DFT results

When V4Mo3Mn [P4/mmm, no. 123] is calculated with DFT (r2SCAN), the V–Mn nearest-neighbor distance is 2.62 Å and the V–Mo nearest-neighbor distance is 2.63 Å. When Cs2NpF8 [I4/mmm, no. 139] is calculated with DFT (r2SCAN), the Np–F nearest-neighbor distance is 2.12 Å and the Cs–F nearest-neighbor distance is 3.05 Å. When TlAg2PdBr8 [P2/m, no. 10] is calculated with r2SCAN+rVV10, the Pd–Br nearest-neighbor distance is 2.54 Å, the Tl–Br nearest-neighbor distance is 2.72 Å and the Ag–Br nearest-neighbor distance is 2.73 Å. We ran DFT (r2SCAN) on La3MgIr [P-1, no. 2] and found that its La–Ir nearest-neighbor distance is 2.77 Å and its Mg–Mg nearest-neighbor distance is 3.03 Å. We ran r2SCAN+rVV10 on Tl2TiSb2Se6 [C2/m, no. 12] and found that its Ti–Se nearest-neighbor distance is 2.59 Å, its Sb–Se nearest-neighbor distance is 2.82 Å and its Tl–Se nearest-neighbor distance is 3.18 Å. When Y2HfP3 [P-3m1, no. 164] is calculated with DFT (r2SCAN), the Hf–P nearest-neighbor distance is 2.67 Å and the Y–P nearest-neighbor distance is 2.79 Å. We ran r2SCAN+rVV10 on K6OCl4 [R-3c, no. 167] and found that its K–O nearest-neighbor distance is 2.54 Å and its K–Cl nearest-neighbor distance is 3.06 Å. We ran r2SCAN+rVV10 on C4H12FeN10S4 [P-1, no. 2] and found that its N–H nearest-neighbor distance is 1.02 Å, its C–N nearest-neighbor distance is 1.17 Å, its C–S nearest-neighbor distance is 1.63 Å and its Fe–N nearest-neighbor distance is 1.90 Å.